First-principles data

[optB86b-vdW on r2SCAN geometries] TaN [P-6m2], dissolved Ir, rich limits set by the pure elements or spontaneous vacancies, ignoring other compounds (remark: the same calculation in r2SCAN missed its lab check): activation energy for N-vacancy-mediated diffusion at equilibrium under Ta-rich conditions, referenced to the most stable site = 7.59 eV, Q (V_N mechanism, equilibrium, N-rich, from the most stable site) = 15.60 eV